DFT results

* AlBr4 in P-1: PBE0-1/3 calculated largest energy gap near the Fermi level 4.917 eV, calculated highest occupied to lowest unoccupied eigenvalue gap 4.917 eV
* Zn2SSe in Pmm2, neutral Zn-on-S antisite (site 1 of 3), 24-atom cell: PBE0-1/3 calculated largest energy gap near the Fermi level 1.922 eV, calculated highest occupied to lowest unoccupied eigenvalue gap 0.000 eV
* orthorhombic Li2B2S5 in Cmcm, Bi-for-S substitution (site 1 of 3), 1 in 30: DD-RSH-CAM calculated largest energy gap near the Fermi level 2.285 eV, calculated highest occupied to lowest unoccupied eigenvalue gap 2.285 eV, net spin magnetic moment per cell 1 Bohr magnetons, highest spin moment of any atom 0.173 Bohr magnetons
* Ga4PAsSb2 in Cm, Te substituting for P (site 1 of 2), 1 in 4: HSE06 calculated largest energy gap near the Fermi level 0.765 eV, calculated highest occupied to lowest unoccupied eigenvalue gap 0.000 eV
* Sr2BiNbO6 in R3: LDA calculated largest energy gap near the Fermi level 3.041 eV, calculated highest occupied to lowest unoccupied eigenvalue gap 3.041 eV
* monoclinic cadmium mercury telluride Cd5Hg3Te8 in Cm, Zn-for-Hg substitution (site 1 of 3), 1 in 6: HSE06 calculated largest energy gap near the Fermi level 0.866 eV, calculated highest occupied to lowest unoccupied eigenvalue gap 0.866 eV
* triclinic SrBiAsO5 in P-1, Cl-for-O substitution (site 5 of 5), 1 in 30: TPSSh (remark: doubtful) calculated largest energy gap near the Fermi level 1.592 eV
* orthorhombic Zn4SSe2Te in Amm2, Hg-for-Zn substitution (next to 2 Se and 2 Te), 1 in 16: TPSSh calculated largest energy gap near the Fermi level 1.184 eV, calculated highest occupied to lowest unoccupied eigenvalue gap 1.184 eV
* orthorhombic magnesium chromium gallium sulfide MgCrGaS4 in Imma, neutral Ga on the Cr site, 28-atom cell: TASK calculated largest energy gap near the Fermi level 1.541 eV, calculated highest occupied to lowest unoccupied eigenvalue gap 1.541 eV
* MnAlF5 in Cmcm, Ge substituting for Al, 1 in 6: RS-DDH (remark: doubtful: the run may have ended in a false, metastable or unconverged electronic or spin state) calculated largest energy gap near the Fermi level 4.126 eV, calculated highest occupied to lowest unoccupied eigenvalue gap 4.126 eV, net spin magnetic moment per cell 29 Bohr magnetons
* monoclinic lithium manganese iodide Li2MnI5 in Cm, neutral I-site vacancy (site 1 of 4), 32-atom cell: r²SCAN+rVV10 calculated largest energy gap near the Fermi level 1.144 eV, calculated highest occupied to lowest unoccupied eigenvalue gap 0.000 eV
* rhombohedral silver tantalum chloride AgTaCl6 in R-3, Ni-for-Ag substitution, 1 in 4: DD-r²SCANH calculated largest energy gap near the Fermi level 2.995 eV, calculated highest occupied to lowest unoccupied eigenvalue gap 0.000 eV, net spin magnetic moment per cell 1 Bohr magnetons, highest spin moment of any atom 1.683 Bohr magnetons